DFT results

According to PET-MAD-S 1.6 (machine-learned potential), the (0001) surface of trigonal Te (P3121) (14.0 Å film) has a surface energy of 0.5 J/m².
At the HSE level, a (110) slab of S4 Sn1 Ti1 (approximately 8 Å thick, indexed in the unit cell of the ordered structure) shows an ionization potential of 6.6 eV.
According to GGA-PBE, a (110) slab of Nb1 Si4 Ti1 (F222, no. 22) (film thickness 6.2 Å) has a work function of 4.3 eV.
According to PET-OMat-S (machine-learned potential), ordered AlSb₀.₅As₀.₅ (P-4m2, no. 115) has a volume of 27 Å³ per atom.
At the SevenNet-0 (machine-learned potential) level, a (100) slab of Al2 Y3 (P4₂/mnm, no. 136) (film thickness 16.5 Å) shows a surface energy of 0.9 J/m².
According to GGA-PBE, Fe1 Mn1 V2 (P4/mmm, no. 123) has a net moment of 0.1 μB per atom.
According to GGA-PBE, a neutral Ni-on-Co antisite in CoNiGe2 (Pmn21) (32-atom cell, from the pure elements) has a defect formation energy of -0.2 eV.
According to PET-OMAD-S (machine-learned potential), Al4 Ta1 Ti1 (Amm2, no. 38) has an energy of formation of -0.3 eV per atom.
At the PET-MAD-S 1.6 (machine-learned potential) level, C1 Ge3 (P3m1, no. 156) shows a lowest optical phonon at the zone centre (negative if imaginary) of 92.85 cm⁻¹.
According to SevenNet-l3i5+D3(BJ) (machine-learned potential), a (010) slab of ordered Mg₀.₅Zn₀.₅O (Cmmm, no. 65) (film thickness 11.7 Å) has a surface energy of 3.2 J/m².
At the DFT-LDA level, a freestanding sheet of ordered Sn₀.₅Ge₀.₅Bi₂Te₄ (C2/m, no. 12) (2-layer slab) shows an ionization potential of 5.1 eV.
According to r²SCAN, CeMg2Si2-type BaPd₂As₂ (remark: doubtful) has a density of states within about 0.4 eV of the Fermi level of 0.365 states/eV per atom.
According to GGA-PBEsol, a (100) slab of Si2 Ti1 V1 (Immm, no. 71) (film thickness 6.8 Å) has a surface energy of 2.1 J/m².
At the GGA-PBEsol level, the (110) surface of Mn (Fm-3m) (8.7 Å film) (remark: doubtful: it includes the strain energy of another functional's geometry) shows a surface energy of 3.4 J/m².
At the GGA-PBE level, a (111) slab of H2 Ti1 (thickness of about 8 Å, with substitution of the outermost H by F) shows a density of states within about 0.2 eV of the Fermi level of 0.633 states/eV per atom.
According to GGA-PBEsol, the (001) surface of GeSiO4 (P21) (21.1 Å film) has an electron affinity of 5.2 eV.